melt-quenched amorphous InGaZnO$_4$ (quench rate 270 K/ps), Ga atom (bonded to 4 O; 3.65 Å from the defect) at an O vacancy holding one H (charge +1; as H on metal; the missing O was bonded to 2 In and 2 Zn; nearest metals In at 1.9 Å, In at 2.4 Å, Zn at 2.8 Å, Zn at 2.8 Å and Zn at 3.0 Å) by LAK on r2SCAN geometries (remark: such values missed their lab check; a learned potential made the glass) → ⁷¹Ga quadrupole coupling constant (C_Q) 14.8 MHz